DFT results

When Zr<sub>2</sub>Zn<sub>2</sub>Al [P4/mbm, No. 127] is calculated with r2SCAN, the E<sub>f</sub> is -0.41 eV/atom.
We ran r2SCAN on Y<sub>2</sub>RhSn<sub>4</sub> [Amm2, No. 38] and found that its Fermi-level DOS projected onto Y 4d orbitals (per eV per Y atom) is 0.57, its Fermi-level DOS projected onto Rh 4d orbitals (per eV per Rh atom) is 0.53, its Fermi-level DOS projected onto Sn 5s orbitals (per eV per Sn atom) is 0.057 and its Fermi-level DOS projected onto Sn 5p orbitals (per eV per Sn atom) is 0.31.
When TiMo<sub>4</sub>Cr [C2/m, No. 12] is calculated with r2SCAN, the Cr quadrupolar coupling magnitude is 0.713 MHz and the maximum chromium nuclear quadrupole resonance (NQR) frequency is 0.369 MHz.
When C12H15NO6 [P21] is calculated with r2SCAN+rVV10, the electron effective mass m<sub>e</sub>* at 7° from a is 26 m0 and the effective electron mass in the b direction is 28 m0.
When Tl<sub>3</sub>Bi<sub>2</sub>ScSe<sub>6</sub> [C2/m, No. 12] is calculated with r2SCAN+rVV10, the Sc quadrupolar coupling magnitude is 1.74 MHz and the maximum scandium nuclear quadrupole resonance (NQR) frequency is 0.351 MHz.
When Tl<sub>2</sub>PbCuF<sub>6</sub> [P-1, No. 2] is calculated with r2SCAN shifted to the HSE06 gap, the direct absorption onset at α = 1 μm⁻¹ is 4.17 eV, the computed onset energy in excess of the band gap E<sub>g</sub> is 0.07 eV, the direct absorption onset at α = 10 μm⁻¹ is 4.87 eV, the linear absorption coefficient (direct transitions, 589 nm) is 0.00 per μm and the ideal solar cell efficiency η (thickness L = 0.5 μm, direct absorption) is 0.0 %.
When Tl<sub>4</sub>SrZn<sub>3</sub>F<sub>12</sub> [Im-3m, No. 229] is calculated with r2SCAN, the d<sub>NN</sub>(Zn–F) is 1.93 Å, the d<sub>NN</sub>(Sr–F) is 2.33 Å and the d<sub>NN</sub>(Tl–F) is 3.01 Å.
When GaPO<sub>3</sub>S [P1, No. 1] is calculated with r2SCAN, the Pugh's ductility index (B/G) is 1.35, the v<sub>l</sub> is 4.42 km s⁻¹, the shear wave velocity is 2.70 km s⁻¹, the average sound velocity is 2.98 km s⁻¹, the T<sub>D</sub> is 346 K and the minimal lattice thermal conductivity (k<sub>min</sub>) is 0.83 W/(m K).
We ran r2SCAN on Ni<sub>5</sub>Cu [P4/mmm, No. 123] and found that its main component V<sub>zz</sub> of the EFG tensor at Cu is -0.16 ×10²¹ V/m², its EFG asymmetry (Cu) is 0.00, its Cu quadrupolar coupling magnitude is 0.846 MHz and its maximum copper nuclear quadrupole resonance (NQR) frequency is 0.423 MHz.
When KIBrF [R3m] is calculated with r2SCAN+rVV10, the avg. Bader charge (K) is 0.88 e, the avg. Bader charge (I) is 0.33 e, the avg. Bader charge (Br) is -0.45 e and the avg. Bader charge (F) is -0.76 e.
We ran r2SCAN on Co<sub>3</sub>Ir [Cmmm, No. 65] and found that its magnetic moment per atom is 1.66 μB/atom.
We ran r2SCAN on SrInGa<sub>3</sub> [Cmcm, No. 63] and found that its CIE L* is 82, its a* is -1, its CIELAB yellow-blue coordinate b* is 3 and its C*<sub>ab</sub> is 3.
When Zr<sub>4</sub>RuCu<sub>3</sub> [P4/mmm, No. 123] is calculated with r2SCAN, the E<sub>f</sub> is -0.25 eV/atom.
We ran r2SCAN on CaAu<sub>4</sub>In<sub>5</sub> [C2/m, No. 12] and found that its CIE L* is 90, its a* is -1, its CIELAB yellow-blue coordinate b* is 1 and its C*<sub>ab</sub> is 2.
When Ac<sub>2</sub>SeS<sub>2</sub> [P-3m1, No. 164] is calculated with r2SCAN+rVV10 shifted to the HSE06 gap, the zero-frequency electronic refractive index is 2.38, the electronic part of the relative permittivity (ε<sub>el</sub>) is 5.69, the n(589 nm) is 2.51, the long-wavelength refractive-index anisotropy is 0.027, the birefringence at 589 nm is 0.027 and the constringence is 15.
When NiRhZnSn [F-43m] is calculated with r2SCAN, the E<sub>f</sub> is -0.29 eV/atom.
When Y<sub>4</sub>ZrPd<sub>15</sub> [P4/mmm, No. 123] is calculated with r2SCAN, the imaginary part of the interband dielectric function at 3 eV is 22 and the imaginary part of the interband dielectric function at 5 eV is 10.
When Ba<sub>2</sub>CaPt [Pnna, No. 52] is calculated with r2SCAN, the main component V<sub>zz</sub> of the EFG tensor at Ba is 5.09 ×10²¹ V/m², the EFG asymmetry (Ba) is 0.39, the Ba quadrupolar coupling magnitude is 29.1 MHz, the maximum barium nuclear quadrupole resonance (NQR) frequency is 14.9 MHz, the main component V<sub>zz</sub> of the EFG tensor at Ca is -3.57 ×10²¹ V/m² and the EFG asymmetry (Ca) is 0.14.
We ran r2SCAN on TiFeCoZn [Pmmm] and found that its ρλ figure of merit along the worst transport axis is 39.3 ×10⁻¹⁶ Ω m².
When Li<sub>3</sub>SrOsN<sub>3</sub> [R-3, No. 148] is calculated with r2SCAN, the maximum spin moment within an atomic sphere is 0.37 Bohr magnetons.
We ran r2SCAN on Ca<sub>2</sub>Pt<sub>3</sub>AlGe<sub>4</sub> [P-4m2, No. 115] and found that its bandgap calculated with spin–orbit coupling (SOC) is 0.00 eV.
We ran r2SCAN shifted to the HSE06 gap on Na4NpO4 [C2/m] and found that its computed onset energy in excess of the band gap E<sub>g</sub> is 0.19 eV, its direct absorption onset at α = 10 μm⁻¹ is 4.13 eV, its linear absorption coefficient (direct transitions, 589 nm) is 0.85 per μm and its ideal solar cell efficiency η (thickness L = 0.5 μm, direct absorption) is 17.1 %.
We ran r2SCAN on La<sub>5</sub>Sn<sub>3</sub>Se [P6<sub>3</sub>/mcm, No. 193] and found that its E<sub>f</sub> is -1.24 eV/atom.
We ran r2SCAN on Zr<sub>5</sub>Ge<sub>2</sub>As<sub>2</sub> [Cmce, No. 64] and found that its plasma energy is 2.06 eV, its rms Fermi velocity ⟨v_F²⟩^(1/2) is 3.36 ×10⁵ m/s, its figure of merit ρ<sub>0λ</sub> is 41.5 ×10⁻¹⁶ Ω m², its lowest free-carrier plasma energy is 1.78 eV, its maximum Drude plasma frequency is 2.26 eV and its ρ<sub>0λ</sub> along the best axis is 36.7 ×10⁻¹⁶ Ω m².
We ran r2SCAN shifted to the HSE06 gap on SrPt(BO<sub>3</sub>)<sub>2</sub> [R-3, No. 148] and found that its zero-frequency electronic refractive index is 1.97, its electronic part of the relative permittivity (ε<sub>el</sub>) is 3.90, its n(589 nm) is 2.03, its long-wavelength refractive-index anisotropy is 0.187, its birefringence at 589 nm is 0.219 and its constringence is 23.
When La<sub>2</sub>Rh<sub>4</sub>ZnSn<sub>3</sub> [P-4m2, No. 115] is calculated with r2SCAN, the Zn quadrupolar coupling magnitude is 6.29 MHz and the maximum zinc nuclear quadrupole resonance (NQR) frequency is 1.89 MHz.
We ran r2SCAN on Ba<sub>2</sub>Al<sub>3</sub>Si<sub>2</sub> [C2/m, No. 12] and found that its real relative permittivity (n² − k²) at 633 nm is 9.3 and its imaginary relative permittivity (2nk) at 633 nm is 17.
We ran r2SCAN+rVV10 on Cs<sub>4</sub>PuS<sub>4</sub> [I-42m, No. 121] and found that its Pu-site μ<sub>spin</sub> magnitude (incl. SOC) is 3.76 Bohr magnetons.
We ran r2SCAN on LiAgPu2Se4 [P2/m] and found that its effective hole mass parallel to b is 0.20 m0, its hole effective mass along [101] is 0.49 m0 and its hole mass 5° off [10−1] is 17 m0.
When Ga<sub>4</sub>Sb<sub>3</sub>As [P-43m, No. 215] is calculated with r2SCAN+rVV10, the m<sub>e</sub>* (DOS) is 0.14 m0, the effective density of states at the conduction band edge at 300 K is 1.2e+18 cm⁻³, the energy separation to the next conduction band is 0.84 eV, the m<sub>h</sub>* is 0.29 m0, the m<sub>dh</sub>* is 0.97 m0 and the effective density of states in the valence band at 300 K is 2.4e+19 cm⁻³.
When Sc<sub>4</sub>Rh<sub>5</sub>Cu [P4/mmm, No. 123] is calculated with r2SCAN, the avg. Bader charge (Sc) is 1.56 e, the avg. Bader charge (Rh) is -1.26 e and the avg. Bader charge (Cu) is 0.05 e.
When the Mössbauer signal from 193Ir nuclei in SrIr<sub>12</sub>B<sub>6</sub> [R-3m, No. 166] is calculated with r2SCAN, the ⟨δ⟩ relative to Ir metal is -0.34 mm/s.